First-principles data

GaSe (gallium selenide) (Pbca) by G0W0 with the Wannier-Mott model (from r2SCAN) -> G0W0-BSE energy of the first direct exciton 2.45 eV